DFT results

a-Si–Al–O (28.5 at.% Si, 5.8 at.% Al and 65.7 at.% O) by HSE06 (remark: a learned potential made the glass) → calculated band gap including tail states 6.05 eV